Simulation summary

At the GGA-PBEsol level, the (100) surface of In2SnMoO8 (Cmmm) (10.0 Å film) shows an E<sub>vac</sub> − E<sub>F</sub> of 7.42 eV.

According to HSEsol, the CoFeMn<sub>2</sub> (11-20) surface (R3m, no. 160) (film 4.9 angstroms in thickness) (remark: doubtful) has an E<sub>vac</sub> − E<sub>F</sub> of 4.09 eV.

According to GGA-PBEsol, a (010)-oriented film of Pd<sub>2</sub>S<sub>2</sub>Y<sub>7</sub> (thickness: approx. 15 Å, indexing: ordered cell, substitution: Bi for outermost Y) has an E<sub>vac</sub> − E<sub>F</sub> of 4.40 eV.

According to GGA-PBEsol, a (100)-oriented film of CrP<sub>2</sub> (~7 Å thick, outermost Cr replaced by W) has an E<sub>vac</sub> − E<sub>F</sub> of 4.62 eV.